DFT results

According to PBEsol, N atoms dispersed at random in the lattice interstices of Ti (titanium) (P63/mmc, No. 194) (6.2 per 100 lattice sites) has a D_calc of 4.76 g/cm³ and a volumetric strain with respect to the ideal crystal with an equal number of sites (error bar of at least 0.5 percentage points) of 1.7 %.

At the rev-vdW-DF2 level, solid Cu(C11H19O2)(C8H18Si2) (C11H19O2 has SMILES CC(C)CC(=O)C=C([O-])C(C)(C)C, C8H18Si2 has SMILES C[Si](C)(C)C#C[Si](C)(C)C) (molecular crystal, space group P21/c, 4 formula units per primitive cell) shows a D_calc of 1.216 g/cm³, a lattice parameter (unique axis) of 19.937 Å and a lowest Γ-point optical phonon wavenumber of 25 cm^-1.

According to r2SCAN+rVV10, 6.25 cat% Al-doped t-ZrO2 (P42/nmc) with charge-compensating vacancies on 1.56% of the oxygen sites and dopants filling, one after another, neighboring cation layers normal to the polar-phase b axis (stress-free, Zr30Al2O63 cell) has a density (ρ) of 5.969 g/cm³ and an effective polar phonon wavenumber of 252 cm^-1.

According to r2SCAN+rVV10, polar orthorhombic (Pca21) Hf0.5Zr0.5O2 with Ce on 6.25% of the cation sites ((001) film at +3% biaxial strain, one quasi-random Hf15Zr15Ce2O64 cell) has a density (ρ) of 7.827 g/cm³ and an effective polar phonon wavenumber of 266 cm^-1.

According to r2SCAN+rVV10, ZrO2:Si (6.25 cat%) in the monoclinic P21/c phase (clamped to the polar phase's (001) plane at +1% biaxial strain, in its own lowest orientation, one quasi-random Zr30Si2O64 cell) has a density (ρ) of 5.673 g/cm³ and an effective polar phonon wavenumber of 360 cm^-1.

According to r2SCAN+rVV10, polar orthorhombic (Pca21) HfO2 with Mg on 6.25% of the cation sites and compensating vacancies on 3.12% of the O sites ((111) film at 0% biaxial strain, one quasi-random Hf30Mg2O62 cell) has a density (ρ) of 10.032 g/cm³ and an effective polar phonon wavenumber of 306 cm^-1.

At the r2SCAN+rVV10 level, monoclinic Hf0.5Zr0.5O2, space group P21/c, anion-doped with nitrogen (3.12% of anion sites) and containing 1.56% compensating oxygen vacancies (stress-free, one quasi-random Hf16Zr16O61N2 cell) shows a density (ρ) of 7.937 g/cm³ and an effective polar phonon wavenumber of 350 cm^-1.

At the r2SCAN+rVV10 level, tetragonal (P42/nmc) Hf0.5Zr0.5O2 with Ge on 3.12% of the cation sites and Ti on 3.12% of the cation sites (stress-free, one quasi-random Hf15Zr15GeTiO64 cell) shows a density (ρ) of 8.105 g/cm³.

According to r2SCAN+rVV10, Er-doped m-Hf0.5Zr0.5O2 (P21/c), 12.5 cat% Er, with 3.12% compensating O vacancies (stress-free, one quasi-random Hf14Zr14Er4O62 cell) has a density (ρ) of 8.004 g/cm³ and an effective polar phonon wavenumber of 338 cm^-1.

According to PBEsol, randomly placed Si atoms on Cu sites in Cu (Fm-3m) (5.8 per 100 lattice sites) has a D_calc of 8.99 g/cm³ and a volumetric strain with respect to the ideal crystal with an equal number of sites (error bar of at least 0.5 percentage points) of 0.8 %.

At the PBEsol level, randomly placed Os atoms on Al sites in OsAl (Pm-3m) (6.1 per 100 lattice sites, or 12% of the Al sites) shows a D_calc of 14.5 g/cm³ and a volumetric strain with respect to the ideal crystal with an equal number of sites (error bar of at least 0.5 percentage points) of 1.1 %.

At the rev-vdW-DF2 level, solid B3N3H12 (SMILES [BH2-]1[NH2+][BH2-][NH2+][BH2-][NH2+]1) (molecular crystal, space group Pbcm, 4 formula units per primitive cell) shows a D_calc of 1.002 g/cm³, a length of the shortest crystallographic axis of 4.341 Å, a second-smallest lattice parameter, median(a, b, c) of 11.004 Å, a maximum cell length of 12.010 Å and a lowest Γ-point optical phonon wavenumber of 22 cm^-1.

At the PBEsol on rescaled r2SCAN cells level, amorphous Ru80P20 (without spin) (remark: not checked against measurements; a learned potential made the glass) shows a mass per unit volume of 10.80 g/cm³.

According to r2SCAN+rVV10, polar orthorhombic (Pca21) HfO2 with Sr on 9.38% of the cation sites and compensating vacancies on 4.69% of the O sites (stress-free, one quasi-random Hf29Sr3O61 cell) (remark: the polar phase is strongly distorted) has a density (ρ) of 9.766 g/cm³ and an effective polar phonon wavenumber of 258 cm^-1.

At the r2SCAN+rVV10 level, monoclinic (P21/c) ZrO2 with Ce on 3.12% of the cation sites (stress-free, one quasi-random Zr31CeO64 cell) shows a density (ρ) of 5.875 g/cm³ and an effective polar phonon wavenumber of 345 cm^-1.

At the rev-vdW-DF2 level, solid Sr(C5Me5)2(C4H10O) (C4H10O has SMILES CCOCC) (molecular crystal, space group P212121, 4 formula units per primitive cell, an ordered model of a disordered crystal) shows a D_calc of 1.235 g/cm³, a length of the shortest crystallographic axis of 8.352 Å, a second-smallest lattice parameter, median(a, b, c) of 15.103 Å and a maximum cell length of 18.425 Å.

At the PBEsol level, H atoms dispersed at random in the lattice interstices of CuAl2 (copper dialuminide) (I4/mcm, No. 140) (11.9 per 100 lattice sites) shows a D_calc of 4.34 g/cm³ and a volumetric strain with respect to the ideal crystal with an equal number of sites (error bar of at least 0.5 percentage points) of 3.8 %.

At the rev-vdW-DF2 level, solid Sc(C5HMe4)2(allyl) (C5HMe4 has SMILES Cc1c(C)c(C)[cH-]c1C) (molecular crystal, space group P21/c, 4 formula units per primitive cell) shows a D_calc of 1.219 g/cm³ and a lattice parameter (unique axis) of 14.609 Å.

At the r2SCAN+rVV10 level, P42/nmc HfO2 containing 6.25 cation% Sn and non-compensating O vacancies on 1.56% of the O sublattice (stress-free, one quasi-random Hf30Sn2O63 cell) (remark: the tetragonal cell is distorted, and is tetragonal only on average) shows a density (ρ) of 10.305 g/cm³ and an effective polar phonon wavenumber of 223 cm^-1.

According to r2SCAN+rVV10, Pca2_1 Hf0.5Zr0.5O2:W with 6.25% W and 3.12% charge-compensating vacancies, both on the cation sublattice (stress-free, one quasi-random Zr15Hf14W2O64 cell) has a density (ρ) of 8.197 g/cm³ and an effective polar phonon wavenumber of 303 cm^-1.

At the r2SCAN+rVV10 level, La-doped m-ZrO2 (P21/c), 6.25 cat% La, with 1.56% compensating O vacancies (clamped to the polar phase's (111) plane at +3% biaxial strain, in its own lowest orientation, one quasi-random Zr30La2O63 cell) shows a density (ρ) of 5.956 g/cm³ and an effective polar phonon wavenumber of 320 cm^-1.

At the r2SCAN+rVV10 level, Zn-doped m-Hf0.5Zr0.5O2 (P21/c), 3.12 cat% Zn, with 1.56% compensating O vacancies (stress-free, one quasi-random Zr16Hf15ZnO63 cell) shows a density (ρ) of 7.804 g/cm³ and an effective polar phonon wavenumber of 346 cm^-1.

According to rev-vdW-DF2, solid In(C9H19N)(C3HF6O)3 (C9H19N has SMILES CC1(C)CCCC(C)(C)N1, C3HF6O has SMILES [O-]C(C(F)(F)F)C(F)(F)F) (molecular crystal, space group P21/c, 4 formula units per primitive cell) has a D_calc of 1.901 g/cm³, a lattice parameter (unique axis) of 11.305 Å and a lowest Γ-point optical phonon wavenumber of 15 cm^-1.

At the r2SCAN+rVV10 level, polar orthorhombic (Pca21) HfO2 with W on 6.25% of the cation sites and compensating vacancies on 3.12% of the cation sites (stress-free, one quasi-random Hf29W2O64 cell) shows a density (ρ) of 10.359 g/cm³ and an effective polar phonon wavenumber of 303 cm^-1.